DFT results

GdCr4C4 (I4/m)
functional: SevenNet-0 (machine-learned potential)
lowest q = 0 optical phonon frequency ν_opt (minus sign if imaginary): 114.0 cm-1

Cd1 O7 Si2 Ti1 (C2, #5)
functional: MACE-MPA-0 (machine-learned potential)
lowest q = 0 optical phonon frequency ν_opt (minus sign if imaginary): 11.01 cm-1

Co4 Mn3 Pd1 (P4̄m2, #115)
functional: PET-OMat-S (machine-learned potential)
lowest q = 0 optical phonon frequency ν_opt (minus sign if imaginary): 114.4 cm-1

Al1 In1 Se2 (P4/mmm, #123)
functional: PET-OMat-S (machine-learned potential)
lowest q = 0 optical phonon frequency ν_opt (minus sign if imaginary): 27.35 cm-1

Al2 Au1 Co2 Fe1 Ti2 (P4̄m2, #115)
functional: DFT (PBEsol)
remark: not the ground state
lowest q = 0 optical phonon frequency ν_opt (minus sign if imaginary): 105.5 cm-1

Cd1 H6 Sr2 (I4/mmm, #139)
functional: SevenNet-l3i5 (machine-learned potential)
remark: doubtful: it relaxed to a cell whose proportions differ from the given one's by over 8%
lowest q = 0 optical phonon frequency ν_opt (minus sign if imaginary): 62.20 cm-1

C14H9I (Pnma), at 1.5 GPa
functional: HSE06+D3(BJ)
lowest q = 0 optical phonon frequency ν_opt (minus sign if imaginary): 22.47 cm-1

Hf2 S8 Ta1 V1 (P3m1, #156)
functional: rVV10
lowest q = 0 optical phonon frequency ν_opt (minus sign if imaginary): -132.8 cm-1

Ba2CdBi2 (Cmc21)
functional: PET-OMat-S (machine-learned potential)
lowest q = 0 optical phonon frequency ν_opt (minus sign if imaginary): 36.25 cm-1

Ca2 Hf1 N3 P1 Sn1 (Pm, #6)
functional: MACE-MPA-0 (machine-learned potential)
lowest q = 0 optical phonon frequency ν_opt (minus sign if imaginary): 90.18 cm-1

Co3 Cu1 Ni2 (Amm2, #38)
functional: EAM (force field)
lowest q = 0 optical phonon frequency ν_opt (minus sign if imaginary): 110.1 cm-1

wurtzite CdTe (P6₃mc, #186)
functional: DFT (r2SCAN)
lowest q = 0 optical phonon frequency ν_opt (minus sign if imaginary): 28.49 cm-1

NaSn2Te3 (Immm)
functional: PET-OMat-S (machine-learned potential)
lowest q = 0 optical phonon frequency ν_opt (minus sign if imaginary): 42.65 cm-1

B4 Co1 Fe2 Ni1 (Amm2, #38)
functional: PET-OMat-S (machine-learned potential)
lowest q = 0 optical phonon frequency ν_opt (minus sign if imaginary): 180.2 cm-1

Cu2 Mn1 Rh5 (I4/mmm, #139)
functional: PET-OMat-S (machine-learned potential)
lowest q = 0 optical phonon frequency ν_opt (minus sign if imaginary): 118.0 cm-1

MgTi4N5 (Immm)
functional: PET-MAD-S 1.6 (machine-learned potential)
lowest q = 0 optical phonon frequency ν_opt (minus sign if imaginary): 181.9 cm-1